At the r2SCAN+rVV10 level, Si0.586C0.241N0.172:H glass (13 at.% H, density 2.253 g/cm³) (remark: a learned potential made the glass) shows a pressure of -3.5 GPa.
According to r2SCAN+rVV10, boron-carbon-nitrogen glass (48 at.% B, 13 at.% C and 39 at.% N, density 3.109 g/cm³) (remark: a learned potential made the glass; the glass is under strong stress) has a pressure of 12.9 GPa.
According to r2SCAN+rVV10, SiN0.235 glass (density 2.289 g/cm³) (remark: a learned potential made the glass) has a pressure of -4.0 GPa.
According to r2SCAN+rVV10, SiC0.282 glass (density 2.515 g/cm³) (remark: a learned potential made the glass) has a pressure of -2.6 GPa.
At the r2SCAN+rVV10 level, Si:H glass (34 at.% H, density 2.067 g/cm³) (remark: a learned potential made the glass) shows a pressure of 3.6 GPa.
According to r2SCAN+rVV10, amorphous B73N27 at 2.450 g/cm³ (remark: a learned potential made the glass) has a pressure of -3.1 GPa.
At the r2SCAN+rVV10 level, Si0.935N0.065:H glass (23 at.% H, density 2.150 g/cm³) (remark: a learned potential made the glass) shows a pressure of 2.1 GPa.
According to r2SCAN+rVV10, Si:H glass (10 at.% H, density 2.382 g/cm³) (remark: a learned potential made the glass) has a pressure of 3.5 GPa.
At the r2SCAN+rVV10 level, SiC3N0.762 glass (density 2.196 g/cm³) (remark: a learned potential made the glass) shows a pressure of -3.6 GPa.
According to r2SCAN+rVV10, amorphous C54Si28N18 at 2.683 g/cm³ (remark: a learned potential made the glass; the alloy has partly unmixed) has a pressure of -4.0 GPa.
At the r2SCAN+rVV10 level, Si0.154C0.846:H glass (35 at.% H, density 2.283 g/cm³) (remark: a learned potential made the glass; the glass is under strong stress) shows a pressure of 10.5 GPa.
At the r2SCAN+rVV10 level, SiB3C16 glass (density 2.049 g/cm³) (remark: a learned potential made the glass) shows a pressure of -2.4 GPa.